r²SCAN run on monoclinic hafnium oxide (P2_1/c), nitrogen at the oxygen position, 3-coordinate O site, mean O–Hf bond length 2.08 Å, spin-only moments 0 μB (charge +5) and 1 μB (charge +4) (remark: it has rearranged away from the named sites; a lower electronic state was found; an unsure charge correction; one charge would lose its carrier to a band; such values missed their lab check) finished: spectral width of the emission at T = 0 K (e⁻ capture, initial q = +5) = 0.56 eV
r²SCAN run on c-silicon, silver at a substitutional site next to a hydrogen interstitial defect, N↑ − N↓ equivalent to 1 μB at q = +1 and 2 μB at q = 0 (remark: the spin is unsure; such values missed their lab check) finished: spectral width of the emission at T = 0 K (e⁻ capture, initial q = +1) = 0.08 eV
HISS run on wurtzite gallium nitride (P6_3mc), scandium at the gallium position next to the nitrogen vacancy, N↑ − N↓ equivalent to 1 μB at q = 0 and 2 μB at q = -1 (remark: the spin is unsure; such values missed their lab check) finished: emission linewidth at 0 K for hole capture by the -1 charge state = 0.39 eV
DD-r²SCAN run on β-silicon nitride (P6_3/m), magnesium at the silicon position next to the nitrogen vacancy, 3-coordinate N site, mean N–Si bond length 1.73 Å, spin-only moments 0 μB (charge +1) and 1 μB (charge 0) (remark: one charge is never the lowest (negative U); such values missed their lab check) finished: spectral width of the emission at T = 0 K (e⁻ capture, initial q = +1) = 0.67 eV